DFT results

Crystal, Space group, Case, Functional, Remark, Result
In5Al, Cmmm, "neutral indium vacancy defect (site 3 of 3), 36-atom supercell", HSE12, -, electronic density of states near the Fermi level (within about 0.4 eV) 0.391 states/eV per atom
Ti5Se4, I4/m, -, optB88-vdW, -, electronic density of states near the Fermi level (within about 0.4 eV) 0.804 states/eV per atom
AgGa7, Fm-3m, -, SG4, doubtful, electronic density of states near the Fermi level (within about 0.4 eV) 0.390 states/eV per atom
TaNbCN, R-3m, "substitutional tungsten on the niobium site, substitution level 1/8", DFT (r2SCAN), -, electronic density of states near the Fermi level (within about 0.4 eV) 0.289 states/eV per atom
CaCuPtGe2, I-4m2, "substitutional strontium on the calcium site, substitution level 1/5", DFT-PBEsol, -, electronic density of states near the Fermi level (within about 0.4 eV) 0.444 states/eV per atom
YCu2O4, C2/c, -, r2SCAN+rVV10, "doubtful: the cells may differ in a second way, such as a distortion that only some of them made, so their differences needn't come from the stated change", electronic density of states near the Fermi level (within about 0.4 eV) 0.230 states/eV per atom; spin polarization ratio near the Fermi energy 88.00 %; maximum local spin moment 0.381 μ_B
Ti2SbTe2, R-3m, -, r2SCAN+D3(BJ), -, electronic density of states near the Fermi level (within about 0.4 eV) 0.741 states/eV per atom
Pd3Se2, R32, -, hybrid DFT (HSE06), -, electronic density of states near the Fermi level (within about 0.4 eV) 0.293 states/eV per atom
Zr6GeSb2, P31m, "neutral Zr-on-Sb antisite, 27-atom cell", OFR2, -, electronic density of states near the Fermi level (within about 0.4 eV) 0.723 states/eV per atom
PdAuSb4, P4/mmm, -, HSEsol, -, electronic density of states near the Fermi level (within about 0.4 eV) 0.327 states/eV per atom
Ca2Cu4ZnGe3, P-4m2, -, hybrid DFT (HSE06), -, electronic density of states near the Fermi level (within about 0.4 eV) 0.324 states/eV per atom
Hf6In5Sb, Cmmm, -, mBEEF, -, electronic density of states near the Fermi level (within about 0.4 eV) 0.602 states/eV per atom